Calculated properties

At the DFT-HSE06 level, Al_Sn (6-fold site) in PdNiAu2Sn4 (P2/m) (site fraction 1/16) shows a density of states within about 0.4 eV of the Fermi level of 0.316 states/eV per atom.